According to rev-vdW-DF2 with spin-orbit coupling, monolayer GaSe on a polar monolayer of α-In2Se3-type In2Te3 (2×2 on √3×√3 cells, rotated by 30°, the polar layer strained to fit, the polar layer's dipole towards GaSe, which lies on its fourfold side) (remark: not checked against measurements) has a minus the ionization energy referenced to the upper vacuum level, at Γ of the folded supercell zone of -4.722 eV, a projected weight of the highest-energy valence band state on layer 1 from the bottom of 100 %, a projected weight of the highest-energy valence band state on layer 2 from the bottom of 0.00 %, an E_CBM − E_vac (top-side vacuum, Γ of the supercell BZ) of -4.358 eV, a fraction of the CBM state localized on layer 1 from the bottom of 55 % and a fraction of the CBM state localized on layer 2 from the bottom of 45 %.